Calculated properties

formula & symmetry & case & method & CBM depth below vacuum [eV] & observed \\
\hline
Si3H & - & 2D form, Cl substitution at the outermost H sites & LDA & 5.05 & - \\
orthorhombic ZrSrO3 & Pnma, orthorhombic & (100) surface, film thickness 8.7 Å & PBEsol & 2.34 & - \\
hexagonal barium gallium nitride (Ba3GaN3) & P63/m, hexagonal & (0001) surface, film thickness 5.7 Å & LAK & 1.89 & - \\
trigonal cadmium mercury selenide (CdHgSe2) & P3m1, trigonal & (11-20) surface, film thickness 8.8 Å & PBE & 4.60 & - \\
SnGeSiN4 & P21/m & (010) surface, 7.8 Å film & PBE & 5.25 & - \\
CdZnSe2 & R3m & (11-20) surface, 4.1 Å film & PBEsol+D3(BJ) & 3.40 & - \\
orthorhombic SiO2 & C2221, orthorhombic & (110) surface, film thickness 4.3 Å & PBE & 2.72 & SiO2 (amorphous): electron affinity 0.9 eV (298 K) \\
cadmium lead bromide (Cd2PbBr6) & - & 2D form & PBEsol & 3.54 & - \\
trigonal mercury zinc sulfide (HgZn3S4) & P3m1, trigonal & (11-20) surface, film thickness 5.8 Å & PBE+D3(BJ) & 3.87 & - \\
orthorhombic tungsten molybdenum oxide (WMoO6) & Pmn21, orthorhombic & 2D form, 2L & LDA & 7.93 & - \\
rutile SnO2 & - & (100) surface, film thickness 9.7 Å & PBE+D3(BJ) & 6.46 & SnO2 (P42/mnm): electron affinity 4.8 eV \\
rhombohedral cadmium mercury sulfide (CdHgS2) & R3m, rhombohedral & (11-20) surface, film thickness 8.3 Å & HSE06@PBE & 4.39 & - \\